Computed values

[r2SCAN+rVV10 with HSE06 band edges] zinc-blende GaSb (F-43m), interstitial Fe (remark: an unsure finite-size correction; a lower state may be missing; spin-orbit coupling matters here, and is left out; less sure for a partly filled d or f shell): (+1/0) thermodynamic transition level above the valence band edge = 0.71 eV, donor ionization energy (+1/0) = 0.17 eV
[HSE06] an adatom of Pt on free-standing monolayer 1T-PtS2 (remark: at one charge the adatom has sunk in, nearly as a split interstitial; the defect holds the carrier little better than the perfect sheet does; the carrier is lower when delocalised; such values missed their lab check): (-1/-2) thermodynamic transition level above the valence band edge = 3.26 eV, (-1/-2) thermodynamic transition level below the conduction band edge = -0.57 eV, CTL (-1/-2) w.r.t. vacuum = -3.76 eV
[DD-RSH-CAM] monoclinic arsenic(III) selenide, Pt-on-As substitution, 4e Wyckoff site, 3 Se neighbours, mean distance 2.42 Å (remark: spin-orbit coupling matters here, and is left out; less sure for a partly filled d or f shell; a charge may not be stable): (-1/-2) thermodynamic transition level above the valence band edge = 1.70 eV, (-1/-2) thermodynamic transition level below the conduction band edge = 0.46 eV, (-2/-3) thermodynamic transition level above the valence band edge = 1.76 eV, (-2/-3) thermodynamic transition level below the conduction band edge = 0.40 eV
[DD-r2SCAN] monoclinic hafnium dioxide (P2₁/c, #14), La–S defect pair (La_Hf–S_O), lowest formation energy configuration for each q (remark: not checked against measurements): (+1/-1) thermodynamic transition level above the valence band edge = 2.69 eV, pressure dependence of the (+1/-1) level above EV, d(ET − EV)/dP = -8 meV/GPa, pressure coefficient of the depth of the (+1/-1) charge transition level below the conduction band edge = 16 meV/GPa